| Crystal | Symmetry | System | Theory | Remark | Result | experiment |
|---|---|---|---|---|---|---|
| ordered Hg0.125Cd0.875S2 | R-3 | temperature: 300 | r²SCAN+rVV10 | - | lattice thermal conductivity along the most conductive direction at 300 K (BTE, r2SCAN) 1.62 W/m·K; isotopically pure average lattice thermal conductivity at 300 K (r2SCAN, BTE) 1.56 W/m·K; τ_4ph⁻¹/τ_tot⁻¹ for heat-carrying modes (r2SCAN-BTE, T = 300 K) 12.5 %; Λ at κ_cum/κL = 0.5 (r2SCAN phonon BTE, 300 K) 13.8 nm; aa component of the lattice thermal conductivity tensor at 300 K (BTE with r2SCAN force constants) 1.52 W/m·K; BTE-calculated b-direction phonon thermal conductivity κph at 300 K in r2SCAN 1.52 W/m·K | - |
| ScIn(BO3)2 | R-3 | - | r2SCAN | - | crystal density 4.49 g cm⁻³; decomposition energy ΔEd (compound minus competing phases) -3 meV per atom; cohesive energy per atom 6.37 eV/atom | - |
| NiCrO4 (nickel chromium oxide) | Cmcm | - | r²SCAN+U | - | shear elastic modulus 54 GPa; Young modulus 133 GPa | - |
| SiC | Pnma | - | a calculation of effective masses (r²SCAN on HSE06's structure, without spin-orbit coupling) | - | absolute VBM offset between spin channels 0.00 eV | - |
| rhombohedral LaAlO3 | R-3c | temperature: 300 | HSE06 | - | lattice thermal conductivity along the most conductive direction at 300 K from the Boltzmann transport equation with HSE06 10.33 W/m·K; mean phonon thermal conductivity κph at 300 K for isotopically pure material (Boltzmann transport, HSE06) 8.88 W/m·K; relative weight of the four-phonon channel in the scattering of phonons that carry heat, from HSE06-based Boltzmann transport at 300 K 11.0 %; κ-weighted median phonon MFP (HSE06, BTE, 300 K) 3.8 nm; a-axis lattice thermal conductivity at 300 K (BTE, HSE06) 8.15 W/m·K; HSE06-BTE κl ∥ b at 300 K 8.15 W/m·K | thermal conductivity = 0.32 W/(cm K) (single crystal, substrate at superconducting YBCO bolometer operating temperature) |
| Cd2AuGaTe4 (cadmium gold gallium telluride) | I-42m | temperature: 300, bands: hse06, carriers: electrons, doping: 19 | phonons at Γ and the response to a field (r²SCAN+rVV10) | - | static dielectric constant εs (AMSET input) 14.0; effective POP energy 16 meV | - |
| MgZnTeSe | R3m | - | r²SCAN+rVV10 | - | shear elastic modulus 20 GPa; Young modulus 53 GPa | - |
| Na2Al4O7 (sodium aluminum oxide) | P-1 | - | PBEsol | without LO-TO splitting | top zone-centre optical mode 960 cm-1 | - |